{"formula": "Pb4SSeTe2", "sg": "Pm, #6", "xc": "LDA", "remark": "doubtful: it includes the strain energy of another functional's geometry", "formation energy from the elements [eV atom⁻¹]": -0.4}
{"formula": "cobalt platinum nickel silicide CoPtNiSi3", "sg": "R3m, #160", "xc": "RPA@r2SCAN", "formation energy from the elements [eV atom⁻¹]": -0.2}
{"formula": "Al2Ga2S5Se", "sg": "C2, #5", "xc": "HSE06", "formation energy from the elements [eV atom⁻¹]": -0.8}
{"formula": "rubidium sodium beryllium phosphide RbNaBe2P2", "sg": "P4mm, #99", "xc": "r2SCAN+D4", "formation energy from the elements [eV atom⁻¹]": -0.5}
{"formula": "Sc5SbBi4", "sg": "Immm, #71", "xc": "PBEsol", "formation energy from the elements [eV atom⁻¹]": -0.8}
{"formula": "Y3Au2Ga intermetallic", "sg": "P4/mmm, #123", "xc": "rev-vdW-DF2", "remark": "doubtful: it includes the strain energy of another functional's geometry", "formation energy from the elements [eV atom⁻¹]": -0.8}
{"formula": "MgScZr2 intermetallic", "sg": "P4mm, #99", "xc": "MACE-MPA-0 (machine-learned potential)", "formation energy from the elements [eV atom⁻¹]": 0.0}
{"formula": "lithium barium arsenide LiBaAs", "sg": "P-6m2, #187", "xc": "r2SCAN", "formation energy from the elements [eV atom⁻¹]": -1.2}
{"formula": "BiTeF", "sg": "P63mc, #186", "xc": "RPA@r2SCAN", "formation energy from the elements [eV atom⁻¹]": -1.1}
{"formula": "niobium tungsten titanium carbide NbW3TiC5", "sg": "P3m1, #156", "xc": "PBEsol", "formation energy from the elements [eV atom⁻¹]": -0.2}
{"formula": "La4Zn4AsP3", "sg": "Imm2, #44", "xc": "LDA", "remark": "doubtful: it includes the strain energy of another functional's geometry", "formation energy from the elements [eV atom⁻¹]": -0.9}
{"formula": "MgScAuPt", "sg": "P4mm", "xc": "rSCAN", "formation energy from the elements [eV atom⁻¹]": -0.9}
{"formula": "thallium indium chloride TlInCl3", "sg": "R3, #146", "xc": "PBEsol", "formation energy from the elements [eV atom⁻¹]": -1.0}
{"formula": "Ti2CuAl3 intermetallic", "sg": "P3m1, #156", "xc": "HSE06", "formation energy from the elements [eV atom⁻¹]": -0.1}
{"formula": "BaLa2Ag3 intermetallic", "sg": "P4/mmm, #123", "xc": "HSE06", "formation energy from the elements [eV atom⁻¹]": -0.2}
{"formula": "TiPt5 intermetallic", "sg": "Cmmm, #65", "xc": "vdW-DF-C09", "remark": "doubtful: it includes the strain energy of another functional's geometry", "formation energy from the elements [eV atom⁻¹]": -0.6}
{"formula": "TiIr2Ga intermetallic", "sg": "I4/mmm, #139", "xc": "r2SCAN", "formation energy from the elements [eV atom⁻¹]": -0.9}
{"formula": "yttrium germanide YGe3", "sg": "Pm-3m, #221", "xc": "PBEsol", "formation energy from the elements [eV atom⁻¹]": -0.5}
{"formula": "Fr3CsBr4F4", "sg": "Amm2, #38", "xc": "PBEsol", "formation energy from the elements [eV atom⁻¹]": -1.9}
{"formula": "TaV3Ga4 intermetallic", "sg": "Cm, #8", "xc": "r2SCAN+rVV10+SOC", "remark": "doubtful: it includes the strain energy of another functional's geometry", "formation energy from the elements [eV atom⁻¹]": -0.2}
{"formula": "In2Al2N3As", "sg": "Cmm2, #35", "xc": "PBEsol", "formation energy from the elements [eV atom⁻¹]": -0.4}
{"formula": "MnCo2In intermetallic", "sg": "Fm-3m, #225", "xc": "r2SCAN", "formation energy from the elements [eV atom⁻¹]": 0.0}
{"formula": "Ag2TiS3", "sg": "Cc", "xc": "LDA", "remark": "doubtful: it includes the strain energy of another functional's geometry", "formation energy from the elements [eV atom⁻¹]": -0.6}
{"formula": "WV3S6Te2", "sg": "P3m1, #156", "xc": "optB86b-vdW", "remark": "doubtful: it includes the strain energy of another functional's geometry", "formation energy from the elements [eV atom⁻¹]": -0.8}